Calculations on HgAs2 in Pna21 with r2SCAN yield an electron effective mass m* of 0.16 mₑ.
With PBEsol+SOC, we obtain for NbVRu2 in P4/mmm a calculated energy band gap of 0.00 eV.